{"formula": "Ni-In compound NiIn2", "sg": "I4/mcm, tetragonal", "xc": "DFT-r2SCAN", "density of states within about 0.2 eV of the Fermi level [states/eV per atom]": 0.415}